{"formula": "aminated monoclinic HfO2(001), with 3.8 bridging NH2 and 3.8 bridging OH per nm²", "case": "reaction [C6H6N]* + MoO2Cl2 → Cl* + [C6H6N]MoO2Cl at a full inhibitor layer of aniline (bound by aniline + NH2* → C6H6N* + NH3; 3.8 per nm²), 1.06 nm² cell, gas at 10 Pa", "xc": "transition-state theory on rev-vdW-DF2//r2SCAN+rVV10", "remark": "not checked against measurements; an unconfirmed saddle; the slab has a lower form; with estimated vibrations", "log10 of the site-normalised net rate (s⁻¹) at 250 °C, parallel reactions not considered": -8.9, "log10 of the site-normalised net rate (s⁻¹) at 400 °C, parallel reactions not considered": -7.1, "log10 of the site-normalised net rate (s⁻¹) at 550 °C, parallel reactions not considered": -5.9}